First-principles data

When wurtzite GaN with Mg on 16.7% of the cation sites and Si on 16.7% of the cation sites ((0001) film at -2% biaxial strain, one quasi-random Ga32Mg8Si8N48 cell) is calculated with r²SCAN+rVV10 (remark: not checked against measurements), the unit-cell parameter a is 3.102 Å and the lattice parameter c is 5.180 Å.
We ran DFT (r2SCAN) on a Ga atom (bonded to 5 O; 2.01 Å from the defect) at an O vacancy (charge +2; the missing O was bonded to 2 In and 2 Ga; nearest metals Ga at 2.0 Å, Ga at 2.3 Å, In at 2.5 Å, In at 2.5 Å and Ga at 3.0 Å) in a-InGaZnO4 model prepared by cooling at 3 K/ps (remark: such values missed their lab check; a learned potential made the glass) and found that its ⁷¹Ga C_Q is 12.7 MHz and its quadrupolar asymmetry parameter ηQ is 0.06.
When interfacial Zr in the Cu(111)/N-TiN(111) coincidence interface (N-terminated TiN) (ground-state solute site, one solute per 0.66 nm² of interface, lattice-matched at 4:3 surface cells with a 30° twist, TiN strained by -2.4% and -2.4%) is calculated with DFT (r2SCAN) (remark: an idealized interface, with no sites tried inside the TiN; the two sides sheared, so it depends on the coverage), the d_min(Zr-N) at the Zr solute is 2.09 Å, the d_min(Zr-Cu) at the Zr solute is 2.59 Å, the Bader charge of the zirconium solute is 1.94 e and the zirconium solute atomic volume from Voronoi analysis is 11.6 Å3.
We ran rev-vdW-DF2 on the CF3COOH/NiSi(010) adsorption system, bare substrate, Pnma axes with b < a and b < c (coverage 0.89 × 10¹⁴ cm⁻², molecular state) (remark: not checked against measurements; the thin slab distorts; the surface is metastable, as it has a lower form; at best metastable, as a reacted form is lower in r2SCAN+rVV10) and found that its adsorption energy, negative when adsorption is favourable is -1.96 eV.
We ran r²SCAN-D4//ωB97X-D3(BJ) on the reaction MoO2Cl2(g) + SiHCl3(g) → MoO2(SiCl3)Cl(g) + HCl(g) (remark: not checked against measurements) and found that its enthalpy barrier at 298 K with respect to the free reactants on the singlet potential energy surface is 163.9 kJ/mol.
When an In atom (neighbours O at 2.12, 2.17, 2.20 and 2.33 Å; H at 1.73 Å; nearest metal Zn at 3.02 Å; 1.73 Å from the defect) at an O vacancy holding one H (charge -1; as H on metal; the missing O was bonded to 3 In; nearest metals In at 2.1 Å, In at 2.1 Å, In at 2.3 Å, In at 3.5 Å and Zn at 3.5 Å) in a-In-Zn-O (cation ratio In:Zn = 1:5) is calculated with HSE06 on r²SCAN geometries (remark: such values missed their lab check, which had only other elements; a learned potential made the glass; it may ionize in a larger cell; metals trap two of the electrons, and in HSE06 such forms are almost never as stable as charge +1), the ¹¹⁵In C_Q is -352 MHz and the quadrupolar asymmetry parameter ηQ is 0.85.
When SrSnO3 perovskite (SG Pnma, σij = 0, pseudocubic a ≤ b ≤ c) is calculated with PBEsol on r²SCAN+rVV10 geometries (remark: not checked against measurements), the a-axis Born effective charge averaged over the Sr atoms is 2.50 e, the site-averaged b-axis Born effective charge of strontium is 2.54 e, the mean Z*cc(Sr) is 2.54 e, the a-axis Born effective charge averaged over the Sn atoms is 4.29 e, the site-averaged b-axis Born effective charge of tin is 4.28 e and the mean Z*cc(Sn) is 4.28 e.
We ran r²SCAN+rVV10 on the reaction Cl(g) → Cl(surface) on (0001) surface of ruthenium with a quarter monolayer of oxygen in a (2×2) array of hcp hollows, following uptake of 7.9 chlorine atoms per square nanometer (surface area of 1.01 nm² per cell) (remark: this method missed its lab check) and found that its mean energy change of the reaction on going from zero to this coverage is -3.41 eV.
We ran DFT (r2SCAN) on a complex of a nitrogen interstitial and a nitrogen interstitial in diamond cubic elemental silicon (charge 0, C2h symmetry, local vibrational mode: the highest of 8, shared by the defect's N and N) and found that its proportion of the vibrational mode's kinetic energy carried by one atom of the defect's nitrogen pair is 0.45, its E_kin(atom)/E_kin(mode) for the other of the two N atoms in the defect is 0.45, its higher of the kinetic energy distribution (KED) fractions for the 2 silicon atoms 1.73 Å from the defect's nitrogen is 0.04, its mode KE fraction on one Si at 1.73 Å from defect N (lower of 2 values) is 0.04 and its angular deviation from ⟨111⟩ of the motion of one atom of the defect's nitrogen pair is 13 degrees.
When Rh_5/h-BN monolayer (most stable isomer not lying flat on the surface) is calculated with r²SCAN+rVV10, the shortest intracluster Rh–Rh distance is 2.31 Å, the shortest bond length to surface N is 2.23 Å, the net Bader charge of the cluster is 0.19 e, the sum of the Hirshfeld spin moments of the cluster atoms is 4.9 μB and the cluster–substrate binding energy excluding the relaxation of the detached cluster (positive = bound) is 2.22 eV.
We ran r²SCAN-D4//PBE0-D3(BJ) on the gas-phase reaction Mo2Cl10 → 2 MoCl5 (remark: not checked against measurements; a ground state's spin is unsure) and found that its dissociation enthalpy ΔH_diss at 298 K is 51.9 kJ/mol.
When polar orthorhombic (Pca21) Hf0.5Zr0.5O2 with Ti on 3.12% of the cation sites (stress-free, one quasi-random Zr16Hf15TiO64 cell, uniform polarization reversal with the polar and spacer layers swapping roles) is calculated with DFT (LDA) (remark: not checked against measurements), the energy of the switched state referenced to the as-built state, dopants staying on the same sites is 0.3 meV per formula unit and the spontaneous polarization Ps (half the switched charge along c) is 57.1 μC/cm2.
We ran DFT (r2SCAN) on an O atom (neighbours Zn at 1.93 Å (which has 4 O), Ga at 2.03 Å (5 O), In at 2.16 Å (6 O); 3.89 Å from the defect) at an O vacancy holding one H (charge -1; as H on metal; the missing O was bonded to 1 In, 1 Ga and 1 Zn; nearest metals Zn at 1.8 Å, In at 2.3 Å, Ga at 2.8 Å, Zn at 3.2 Å and Ga at 3.5 Å) in amorphous In-Ga-Zn oxide (In:Ga:Zn = 1:3:2) (remark: not checked against measurements; a learned potential made the glass; metals trap two of the electrons, and in HSE06 such forms are almost never as stable as charge +1; includes a lasting rearrangement of the glass; without the cell's charged background, about 0.2 eV higher per unit of positive charge; with the core hole its sign may differ) and found that its initial-state O 1s core-level binding energy shift relative to the O average in the defect-free film is -0.24 eV and its O 1s BE shift (initial state only, same atom, defective minus pristine) is -0.71 eV.
When Au2Ba (space group #191) (at the r2SCAN equilibrium geometry) is calculated with PBEsol + Boltzmann transport with a constant mean free path (remark: the same calculation in r2SCAN missed its lab check), the Hall carrier concentration nH at 295 K (from the magnitude of the mean RH) is 0.856 ×10²² cm⁻³ and the μ_Hall/ℓ (T = 295 K, MFP ℓ in nm) is 3.10 cm²/(V s).
We ran harmonic transition-state theory on optB88-vdW//rev-vdW-DF2 on the ligand detachment step Al(N(CH3)3)(a) → Al(a) + N(CH3)3(a) on the Ir(111) slab (remark: the same calculation in rev-vdW-DF2 missed its lab check on barriers) and found that its log10 k_fwd (s⁻¹) at 200 °C is 0.1, its log10 k_fwd (s⁻¹) at 300 °C is 2.4, its log10 k_fwd (s⁻¹) at 400 °C is 4.0 and its 300 °C reverse rate constant per site at unit coverages, log10(k/s⁻¹) is 7.0.
We ran rev-vdW-DF2 on r²SCAN+rVV10 geometries on the reaction B-O + H2O → B-OH + H-O of one molecule with one B-O bond in B- and P-doped silica glass with B:P:Si = 3:2:14 (simulated as Si28B6P4O75) (at one 1.36 Å bond of the attacked BO3 unit, selected for low transition-state energy, the leaving O bridging 1 B and 1 Si at an angle of 160°) (remark: barely checked against measurements; the glass is a bond-switching model; probably about 0.2 eV too low, to judge by coupled cluster on molecules) and found that its transition state energy ETS (referenced to the free gas and pristine glass) is 0.32 eV and its ΔE‡ relative to the molecule's lowest minimum beside the bond is 0.77 eV.